Calculated properties

| Crystal | Space group | System | Theory | Remark | ⁶⁹Ga quadrupole coupling constant [MHz] | Spin density integrated over the atom's Voronoi cell [electrons] |
|---|---|---|---|---|---|---|
| wurtzite GaN | P63mc | Fe on Ga's site next to Li on Ga's site, charge -1, spin 3, about Cs symmetry, nucleus: Ga with 4 N at 1.93 to 1.95 Å, 3.19 Å from the atom with the most spin, mean of 2 alike | PBEsol on HSE06 geometries | a state with opposed spins is lower; not HSE06's ground state; not a gapped ground state in this method | 11.4 | 0.011 |